DFT results

With r2SCAN+D3(BJ), we obtain for Sc2B2O4SeS in Cm (remark: doubtful: it includes the strain energy of another functional's geometry) an E_form of -2.58 eV per atom.